ScTaB4 (P6/mmm, no. 191)
functional: DFT-r2SCAN
ρλ product along [001]: 29.71 10⁻¹⁶ Ω m²

NaY2AgSe4 (P2/m), -3% uniaxial strain along [010]
functional: SevenNet-l3i5 (machine-learned potential)
elastic strain energy: 5.098 meV atom⁻¹
tension-positive uniaxial stress: -2.170 GPa